1. the gas-phase reaction MgCp2 → MgCp + Cp: CCSD(T)//PBE0-D3(BJ) (remark: not checked against measurements) BDE at 298 K 343.6 kJ/mol
2. gas-phase reaction Mg(tBu)2 → Mg(tBu) + tBu: r²SCAN-D4//PBE0-D3(BJ) (remark: not checked against measurements) BDE at 298 K 153.3 kJ/mol
3. gas-phase reaction CCl2 → CCl + Cl: CCSD(T)//PBE0-D3(BJ) BDE at 298 K 316.7 kJ/mol
4. the gas-phase reaction Sc(SiH3)Cl2 → ScCl2 + SiH3: r²SCAN-D4//PBE0-D3(BJ) (remark: not checked against measurements) BDE at 298 K 215.9 kJ/mol